{"compound": "4H-SiC", "system": "Ga_Si-Si_C complex, 4H polytype, charge 0, spin 1/2, on the hexagonal site of Si and the quasi-cubic site of C, about Cs symmetry, nucleus: C with 3 Si at 1.85 to 1.86 Å and 1 Ga at 1.95 Å, 3.28 Å from the atom with the most spin", "method": "r2SCAN on HSE06 geometries", "∫(ρ↑ − ρ↓) dV over the atom's Voronoi cell [electrons]": 0.041}
{"compound": "monoclinic ZrO2", "space_group": "P2_1/c", "system": "Ag_Zr defect, charge -2, spin 1/2, about C1 symmetry, nucleus: Zr with 7 O at 1.97 to 2.28 Å, 3.84 Å from the atom with the most spin", "method": "hybrid DFT (HSE06)", "∫(ρ↑ − ρ↓) dV over the atom's Voronoi cell [electrons]": 0.007, "net s-electron spin within the atom's projector augmented-wave sphere [electrons]": 0.001, "integrated p spin density inside the atomic PAW sphere [electrons]": 0.001, "integrated d spin density inside the atomic PAW sphere [electrons]": 0.006}
{"compound": "monoclinic HfO2", "space_group": "P21/c", "system": "Sc on Hf's site next to Ti on Hf's site, charge 0, spin 1/2, about C1 symmetry, nucleus: Ti with 7 O at 1.82 to 2.36 Å, part of the defect, 4.23 Å from the atom with the most spin", "method": "hybrid DFT (HSE06)", "remark": "a lower, rearranged state exists", "∫(ρ↑ − ρ↓) dV over the atom's Voronoi cell [electrons]": -0.001, "integrated d spin density inside the atomic PAW sphere [electrons]": -0.001}
{"compound": "ZrHfO4", "space_group": "Pc", "system": "Si_Hf-Si_Hf complex, polar orthorhombic phase, Hf and Zr in alternate (001) planes, charge +1, spin 1/2, about C1 symmetry, nucleus: Si with 4 O at 1.64 to 1.67 Å, part of the defect, 2.88 Å from the atom with the most spin", "method": "r2SCAN on HSE06 geometries", "remark": "a lower, rearranged state exists", "∫(ρ↑ − ρ↓) dV over the atom's Voronoi cell [electrons]": -0.003}